Crystal & System & Theory & Remark & Result \\
\hline
boron-doped wurtzite GaN (16.7% of cation sites) & uniform switching path through layered-hexagonal, (0001) film, ε_biax = +2%, one quasirandom Ga40B8N48 cell & r²SCAN & not checked against measurements & switching barrier E_b 371.2 meV per formula unit; energy of the polarization-reversed state with respect to the starting state, for a fixed dopant arrangement 4.9 meV per formula unit \\
polar orthorhombic (Pca21) Hf0.5Zr0.5O2 with Y on 6.25% of the cation sites and compensating vacancies on 1.56% of the O sites & (001) film at +2% biaxial strain, one quasi-random Hf15Zr15Y2O63 cell, lowest unconstrained path found for polarization reversal in 32 formula units & PBEsol & not checked against measurements; the path passes a structure below both polar states; may be too low; its saddle is one of uniform reversal & switching barrier E_b 10.6 meV per formula unit \\